Task: estimate the ωB97M-V/SMD//B3LYP-D4 with no outer waters result for [Cu(C6H4O2)2]²⁻ dissolved in water (square planar, doublet, ligand bound by 4 phenolic O; ligand, in any protonation state: catecholate).
Answer: q_IAO(Cu) 1.36 e, mean intrinsic atomic orbital charge per catecholate ligand -1.68 e and net spin population (α − β) on Cu 0.70

Q: What does ωB97M-V/SMD//B3LYP-D4 with no outer waters give for [Cu(C7H4O3)(H2O)4](aq) (octahedral, doublet, ligand bound by 1 carboxyl O and 1 phenolic O; ligand, in any protonation state: salicylate)?
A: The q_IAO(Cu) is 1.40 e, the intrinsic atomic orbital charge on the salicylate ligand is -1.63 e, the IAO charge per coordinated H2O (avg.) is 0.06 e, the net atomic charge of the most positive H from IAO population analysis is 0.435 e and the net spin population (α − β) on Cu is 0.74.

Q: What does ωB97M-V/SMD//B3LYP-D4 with no outer waters give for the [Cu(HO2)3(H2O)]⁻ anion in water (square planar, doublet, ligand bound by 3 O, protonated at O ×3; ligand, in any protonation state: peroxide)?
A: The q_IAO(Cu) is 1.33 e, the mean IAO partial charge per coordinated HO2 is -0.78 e, the IAO fragment charge of coordinated H2O is 0.03 e, the net atomic charge of the most positive H from IAO population analysis is 0.429 e and the net spin population (α − β) on Cu is 0.65.

Q: What does ωB97M-V/SMD//B3LYP-D4 with no outer waters give for the [Cu(S2O3)(H2O)3]⁻ anion in water (roughly seesaw, singlet, ligand bound by 1 S; ligand, in any protonation state: thiosulfate)?
A: The q_IAO(Cu) is 0.65 e, the IAO fragment charge of the S2O3 ligand is -1.65 e, the IAO charge per coordinated H2O (avg.) is 0.00 e and the net atomic charge of the most positive H from IAO population analysis is 0.434 e.

Q: What does ωB97M-V/SMD//B3LYP-D4 with no outer waters give for the aqueous [Cu(HSO4)(H2O)5]⁺ ion (octahedral, doublet, ligand bound by 1 sulfuryl O, protonated at sulfuryl O; ligand, in any protonation state: sulfate)?
A: The q_IAO(Cu) is 1.46 e, the intrinsic atomic orbital charge on the hydrogen sulfate ligand is -0.9 e, the IAO charge per coordinated H2O (avg.) is 0.09 e, the net atomic charge of the most positive H from IAO population analysis is 0.442 e and the net spin population (α − β) on Cu is 0.80.

Q: What does ωB97M-V/SMD//B3LYP-D4 with no outer waters give for aqueous [Cu(CH3O3S)(H2O)3] (roughly tetrahedral, singlet, ligand bound by 1 sulfuryl O; ligand, in any protonation state: methanesulfonate)?
A: The q_IAO(Cu) is 0.74 e, the intrinsic atomic orbital charge on the methanesulfonate ligand is -0.82 e, the IAO charge per coordinated H2O (avg.) is 0.03 e and the net atomic charge of the most positive H from IAO population analysis is 0.435 e.

Task: estimate the ωB97M-V/SMD//B3LYP-D4 with no outer waters result for aqueous [Cu(NO3)(H2O)5]⁺ (octahedral, doublet, ligand bound by 1 O; ligand, in any protonation state: nitrate).
Answer: q_IAO(Cu) 1.46 e, IAO fragment charge of the NO3 ligand -0.81 e, IAO charge per coordinated H2O (avg.) 0.07 e, net atomic charge of the most positive H from IAO population analysis 0.442 e and net spin population (α − β) on Cu 0.80

Task: estimate the ωB97M-V/SMD//B3LYP-D4 with no outer waters result for aqueous [Cu(P2O7)(H2O)4]²⁻ (octahedral, doublet, ligand bound by 2 phosphoryl O; ligand, in any protonation state: pyrophosphate).
Answer: q_IAO(Cu) 1.41 e, IAO fragment charge of the P2O7 ligand -3.46 e, IAO charge per coordinated H2O (avg.) 0.01 e, net atomic charge of the most positive H from IAO population analysis 0.436 e and net spin population (α − β) on Cu 0.76

Q: What does ωB97M-V/SMD//B3LYP-D4 with no outer waters give for the aqueous [Cu(NH3)6]²⁺ ion (octahedral, one unpaired electron)?
A: The q_IAO(Cu) is 1.36 e, the avg. IAO charge per bound NH3 is 0.11 e, the net atomic charge of the most positive H from IAO population analysis is 0.333 e and the net spin population (α − β) on Cu is 0.72.